Within r²SCAN, hafnium replacing yttrium in MgLa₂Y [P4mm] (substituted fraction x = 1/8) (remark: doubtful: the cells may differ in a second way, such as a distortion that only some of them made, so their differences needn't come from the stated change) is found to have a density of states within about 0.4 eV of the Fermi level of 1.156 states/eV per atom. Within HSE06, NaYTl₂Cl₆(112̄0) [R3̄] (11.3 Å thick film) is found to have a surface energy of 0.2 J/m2. Within HSE06, FeIr₂Pd(112̄0) [R3̄m] (5.4 Å thick film) is found to have a magnetic moment of 1.3 μB/atom. A neutral silicon monovacancy (next to 1 Ge, 1 Si and 2 Sn) in Sn₃Ge₃Si [Cm] (42-atom supercell) was studied in PBEsol (remark: doubtful: a label or description may not fit the structure that was computed), where its density of states within about 0.4 eV of the Fermi level equals 0.214 states/eV per atom. Within HSE06, a neutral copper-on-zirconium antisite defect in ordered ZrCuGe₀.₅Si₀.₅Sb [P4̄m2] (32-atom supercell) is found to have a density of states within about 0.4 eV of the Fermi level of 0.254 states/eV per atom. Mn₅Fe₂Ni₃ [Cmmm] was studied in HSE06, where its density of states within about 0.2 eV of the Fermi level equals 0.135 states/eV per atom, its spin polarisation near the Fermi level equals 96.99 % and its largest spin moment on one atom equals 3.886 μB. Within r2SCAN+D3(BJ)-ATM+SOC, a neutral antimony-on-palladium antisite defect (site 2 of 5) in Sc₃Pd₁₂Sb [P4/mmm] (32-atom supercell) is found to have a density of states within about 0.4 eV of the Fermi level of 0.465 states/eV per atom. Within HSE06, PdAuAl₄(101) [P4/mmm] (10.3 Å thick film) (remark: doubtful: it includes the strain energy of another functional's geometry) is found to have a surface energy of 1.2 J/m2.